First-principles data

| Compound | System | Theory | Remark | Result |
|---|---|---|---|---|
| amorphous SiO2 with 4.1 OH/nm² | reaction AlMe3 → AlC2H6* + CH3* (AlMe3 = trimethylaluminium), 1.45 nm² cell | ωB97M-V//r²SCAN+rVV10 | r2SCAN+rVV10 missed its lab check on barriers; one patch of a glass that a learned potential made; the slab has a lower form | Ea from the adsorbed state 2.64 eV; ETS − E(separated reactants) 1.55 eV |
| (100)-(2×1) Si0.5Ge0.5 with one H on each dimer atom | etch step (*Ge)2(*SiH)Ge(OH) + H2O(g) → (*Ge)2Ge(OH)2 + *SiH2 (H2O breaking the Ge-Si dimer bond), 1.22 nm² cell | r²SCAN+rVV10 | this method missed its lab check on barriers; one random arrangement of the alloy | intrinsic activation energy (relative to the adsorbed reactant) 1.43 eV; transition-state energy vs. reactants at infinite separation 0.93 eV; Ea,rev 1.34 eV |
| H-covered Si(001)-2×1 | reaction SiCl2(g) + H* → SiHCl2* (insertion in a surface bond) at a surface Si atom, 2.36 nm² cell | HSE06-D3(BJ)//r²SCAN+rVV10 | not checked against measurements | activation barrier from the adsorbed state 0.74 eV; saddle-point energy relative to the separated reactants -0.20 eV; reverse reaction barrier 1.98 eV; overall energy barrier (largest rise from any state to a later one) 0.74 eV |
| beta-Si3N4 (0001) surface bearing 6.0 NH2 and 6.0 NH per nm² | etch step (*N)2(*NH)Si(NH2) + HF(g) + HF(g) → (*N)2(*NH)SiF + HF(g) + NH3(g) (HF replacing NH2, with a second HF as the proton's relay), 1.50 nm² cell | r²SCAN+rVV10 | this method missed its lab check on barriers; a higher saddle may lie on the way; the saddle covers only a later part of the step | activation energy barrier, intermediate as reference 1.15 eV; transition-state energy vs. reactants at infinite separation -0.52 eV |
| hydroxylated α-Al2O3(0001) surface (15.3 bridging OH nm⁻²) | reaction O-H* + HfBr4 → O-HfBr3* + HBr (first ligand exchange), 1.37 nm² cell | RPBE//r²SCAN+rVV10 | r2SCAN+rVV10 missed its lab check on barriers; a lower path may exist | activation barrier from the adsorbed state 1.36 eV; saddle-point energy relative to the separated reactants 0.81 eV; reverse barrier height with respect to the products in their adsorbed state 1.13 eV |